Calculated properties

indium orthovanadate (Cmcm) was studied in r2SCAN+rVV10, where its magnetization M equals 0.00 μ_B/atom. Within PBE, Re<sub>3</sub>W<sub>9</sub>Hf<sub>4</sub>Y<sub>2</sub> (C2/m) is found to have a cell volume per atom of 18.7 Å3/atom.